First-principles data

1. Ti8PdAuZn2 [I4/mmm]: DFT (LDA) (remark: doubtful: it includes the strain energy of another functional's geometry) E<sub>f</sub> -0.3 eV atom⁻¹
2. rhombohedral CaFeAs<sub>2</sub>O<sub>6</sub> [R3]: OFR2 (remark: doubtful: it includes the strain energy of another functional's geometry) E<sub>f</sub> -1.5 eV atom⁻¹
3. rhombohedral Ba<sub>2</sub>Rh<sub>2</sub>Zn [R-3m]: DFT-r2SCAN E<sub>f</sub> -0.3 eV atom⁻¹
4. trigonal Co<sub>3</sub>AgCu<sub>2</sub> [P3m1]: r2SCAN+rVV10 (remark: doubtful: it includes the strain energy of another functional's geometry) E<sub>f</sub> 0.2 eV atom⁻¹
5. orthorhombic PbSn<sub>2</sub>HgSe<sub>4</sub> [Imma], Imma order with 62% unlike pairs: DFT-r2SCAN E<sub>f</sub> -0.4 eV atom⁻¹
6. rhombohedral HfInTe<sub>2</sub> [R-3m]: RPA@r2SCAN E<sub>f</sub> -0.6 eV atom⁻¹
7. cubic TiGa<sub>7</sub> [Fm-3m]: SevenNet-l3i5 (machine-learned potential) E<sub>f</sub> -0.1 eV atom⁻¹
8. hexagonal BaPdO<sub>3</sub> [P6<sub>3</sub>mc]: AM05 E<sub>f</sub> -1.4 eV atom⁻¹
9. tetragonal TiPd<sub>4</sub>Ge<sub>3</sub> [I4/mmm]: PET-OMat-S (machine-learned potential) E<sub>f</sub> -0.4 eV atom⁻¹
10. rhombohedral Ag<sub>2</sub>F<sub>3</sub> [R-3c], started as R-3c: DFT-PBEsol E<sub>f</sub> -1.0 eV atom⁻¹
11. La2Li3AlGa4 [P-4m2]: SCAN (remark: doubtful: it includes the strain energy of another functional's geometry) E<sub>f</sub> -0.5 eV atom⁻¹
12. rhombohedral ordered Cd<sub>0.4</sub>Zn<sub>0.6</sub>Se<sub>0.6</sub>Te<sub>0.4</sub> [R3m]: PET-OMAD-S (machine-learned potential) E<sub>f</sub> -0.5 eV atom⁻¹
13. Ga5PAs4 [R-3m]: MS-PBEl (remark: doubtful: it includes the strain energy of another functional's geometry) E<sub>f</sub> 0.0 eV atom⁻¹
14. tetragonal CuMn<sub>2</sub>InS<sub>4</sub> [I-42m]: r2SCAN+rVV10 (remark: doubtful: it includes the strain energy of another functional's geometry) E<sub>f</sub> -0.9 eV atom⁻¹
15. orthorhombic Ba<sub>3</sub>Mn<sub>2</sub>O<sub>7</sub> [Imm2]: DFT-PBEsol E<sub>f</sub> -2.4 eV atom⁻¹
16. monoclinic Ca<sub>4</sub>PbSeI<sub>2</sub> [P2/m]: rSCAN (remark: doubtful: it includes the strain energy of another functional's geometry) E<sub>f</sub> -1.5 eV atom⁻¹
17. trigonal ordered ZnS<sub>0.75</sub>Se<sub>0.25</sub> [P3m1]: DFT-r2SCAN (remark: doubtful: it includes the strain energy of another functional's geometry) E<sub>f</sub> -0.9 eV atom⁻¹
18. tetragonal NbCo<sub>4</sub>Ti<sub>5</sub> [P4/mmm]: SevenNet-0 (machine-learned potential) (remark: doubtful: it relaxed to a cell whose proportions differ from the given one's by over 8%) E<sub>f</sub> -0.4 eV atom⁻¹
19. NaAg2AlF6 [Fm-3m]: RPA@r2SCAN E<sub>f</sub> -2.6 eV atom⁻¹
20. rhombohedral ordered Mg<sub>0.5</sub>Hg<sub>0.25</sub>Zn<sub>0.25</sub>S [R3m], R3m order with 10% unlike pairs: DFT (LDA) (remark: doubtful: it includes the strain energy of another functional's geometry) E<sub>f</sub> -1.1 eV atom⁻¹
21. CdGeSe [P3m1]: rSCAN (remark: doubtful: it includes the strain energy of another functional's geometry) E<sub>f</sub> 0.0 eV atom⁻¹
22. trigonal Nb<sub>2</sub>TiSiC<sub>4</sub> [P3m1]: RPA@r2SCAN E<sub>f</sub> 0.0 eV atom⁻¹
23. orthorhombic C<sub>2</sub>HgN<sub>2</sub>Se<sub>2</sub> [Cmce]: mBEEF (remark: doubtful: it includes the strain energy of another functional's geometry) E<sub>f</sub> 0.6 eV atom⁻¹
24. tetragonal BeZnSi<sub>2</sub>As<sub>4</sub> [I-42m]: DFT-PBEsol E<sub>f</sub> -0.2 eV atom⁻¹
25. tetragonal URuIn<sub>5</sub> [P4/mmm]: DFT-HSE06 (remark: not the ground state; doubtful: it includes the strain energy of another functional's geometry) E<sub>f</sub> -0.3 eV atom⁻¹
26. trigonal BaMoBiO<sub>6</sub> [P312]: DFT-PBEsol E<sub>f</sub> -1.9 eV atom⁻¹
27. cubic HfC<sub>12</sub> [Fm-3m]: DFT-r2SCAN E<sub>f</sub> 2.3 eV atom⁻¹
28. La6LuGaO [F-43m]: DFT-r2SCAN E<sub>f</sub> -0.7 eV atom⁻¹
29. KMn2Cl7 [Cmmm]: r2SCAN+rVV10 (remark: not the ground state; doubtful: it includes the strain energy of another functional's geometry) E<sub>f</sub> -1.5 eV atom⁻¹
30. AgInSn [R3m]: DFT-PBEsol E<sub>f</sub> 0.0 eV atom⁻¹
31. tetragonal Cs<sub>2</sub>Sc<sub>2</sub>Bi<sub>2</sub>S [I4/mmm]: r2SCAN+rVV10 E<sub>f</sub> -1.2 eV atom⁻¹
32. tetragonal NaAgZn<sub>2</sub>F<sub>6</sub> [P4/mmm]: DFT-HSE06 E<sub>f</sub> -2.3 eV atom⁻¹